formula, symmetry, system, method, work function [eV]
hexagonal ZrWC2, P-6m2, "(11-20) slab, 6.1 Å film", DFT-PBEsol, 3.5